Computed values

HSE06 hybrid DFT gives a Bi dopant on a Pb site (Bi_Pb) (site 1 of 2) in Mg2Pb3S5 in C2/m, no. 12 (1 in 12) a calculated energy gap between occupied and unoccupied states of 0.000 eV. r2SCAN-L predicts that Hf substituting for Ca in CaPt4Si2 in P42/mnm (1 in 4) has an electronic DOS in a window of about ±0.4 eV centered on the Fermi energy of 0.430 states/eV per atom.